{"compound": "MgPb2S3", "space_group": "#123", "method": "r2SCAN+rVV10", "net magnetic moment μ [μB per atom]": 0.00}
{"compound": "NdSr3O4", "space_group": "#221", "method": "r2SCAN+rVV10", "remark": "4f moments left out", "net magnetic moment μ [μB per atom]": 0.00}